Computed values

formula  symmetry  case  theory  remark  result
ordered Hf0.25Zr0.75S2  I-42m, No. 121  at 0.5 GPa  GFN1-xTB (tight binding)  -  volume 20.9 Å^3/atom
Ta8CN7  Pm  -1.5% uniaxial strain along [100]  r2SCAN  -  longest N bond length in the first coordination shell 2.152 Å; average lateral strain 0.525 %
CoMn  R-3m, No. 166  +1.2% shear strain between [11-20] and [0001]  PBEsol  doubtful  largest local magnetic moment (spin contribution) 0.001 μ_B; strain-induced change in total energy 0.672 meV atom⁻¹; shear stress τ 1.764 GPa
Na2LiS3  Amm2, No. 38  at 1.5 GPa  PBE  -  longest S bond length in the first coordination shell 2.175 Å; volumetric strain -4.689 %
InAu3O2  Pmma, No. 51  +1.5% uniaxial strain along [001]  SCAN  -  DOS near E_F (about ±0.4 eV) 0.170 states/eV per atom
ordered InTe0.5S0.5  R-3m, No. 166  -  MS2  -  calculated energy gap 0.00 eV
NbW6  Fmmm, No. 69  -  PBEsol  -  lattice parameter a 3.165 Å; b-axis length 4.478 Å; c-axis lattice parameter 31.45 Å; volumetric mass density 17.82 g/cm³; average nearest-neighbour interatomic distance 2.727 Å; shortest bond length from W to its first coordination sphere 2.722 Å
PdAuAg6  P4/mmm, No. 123  -3% uniaxial strain along [001]  r2SCAN  -  lattice parameter a 4.137 Å; c-axis lattice parameter 7.913 Å; volumetric mass density 11.66 g/cm³; average nearest-neighbour interatomic distance 2.852 Å; shortest bond length from Au to its first coordination sphere 2.883 Å; longest Au bond length in the first coordination shell 2.925 Å
cubic SrHfO3  -  -1.6% uniaxial strain along [110]  PBE  -  volume 14.1 Å^3/atom
CsSnClI2  Pmmm  -  GW (G₀W₀@PBE)  -  calculated energy gap 2.65 eV
Ru2NiGe2Si  P3m1  at 6 GPa  PBEsol  -  volume 12.6 Å^3/atom
WSiC2  P6_3mc, No. 186  -3.6% biaxial strain in the (10-10) plane  PBE  -  DOS near E_F (about ±0.2 eV) 0.442 states/eV per atom; strain-induced change in total energy 44.94 meV atom⁻¹; mean in-plane stress (negative in compression) -16.48 GPa
MnFePd  Fmm2, No. 42  -  PBE  -  volumetric mass density 9.232 g/cm³; average nearest-neighbour interatomic distance 2.562 Å; lattice parameter a 3.794 Å; b-axis length 3.797 Å; c-axis lattice parameter 10.85 Å; avg. NN distance at the Pd site (12 neighbors) 2.681 Å
Ti3Mo5  C2/m, No. 12  -  PET-MAD-S 1.6 (machine-learned potential)  -  G_VRH 59.49 GPa; Young's modulus E in the Hill approximation 159.3 GPa
Ag4OS  P-43m  -  r2SCAN  -  E_f -0.14 eV atom⁻¹
Ag2Co3F8  R-3m, No. 166  -  rev-vdW-DF2  -  volumetric mass density 4.914 g/cm³; average nearest-neighbour interatomic distance 2.097 Å; lattice parameter a 6.226 Å; c-axis lattice parameter 16.44 Å; avg. NN distance at the Ag site (3 neighbors) 2.393 Å
TaCoTi  P3m1  -  MACE-MPA-0 (machine-learned potential)  -  G_VRH 30.74 GPa; Young's modulus E in the Hill approximation 86.32 GPa; elastic constant C11 190.9 GPa; elastic constant C12 158.0 GPa; elastic constant C13 117.7 GPa; elastic constant C33 188.5 GPa
KSrZrNbO6  P4/nmm  +0.75% biaxial strain in the (001) plane  HSE06@PBE  -  calculated direct band gap 2.981 eV
RhAl  R-3m  -  PBEsol  -  volume 13.8 Å^3/atom
pyrochlore Y2Hf2O7  Fd-3m, No. 227  at 8 GPa  SevenNet-0 (machine-learned potential)  without LO-TO splitting  maximum zone-center phonon frequency (no LO-TO splitting) 814 cm-1
TaNiAl2  I4/mmm, No. 139  -  PET-OMat-S (machine-learned potential)  -  elastic constant C44 33.07 GPa; isotropic Poisson ratio (VRH) 0.408; polycrystalline longitudinal sound velocity 4.626 km s⁻¹; aggregate shear-wave velocity V_S 1.827 km s⁻¹; Θ_D (elastic) 250.8 K
TiTaGe2Si2  F222, No. 22  -  MACE-MPA-0 (machine-learned potential)  -  volume 15.2 Å^3/atom
ordered In0.5Ga0.5Se  -  two-dimensional structure, +0.75% biaxial strain in its plane  PBE0@PBE  doubtful  ionization potential (IP) 6.74 eV
CdPb3O4  -  sheet  RPBE  doubtful  E_vac − E_CBM 2.18 eV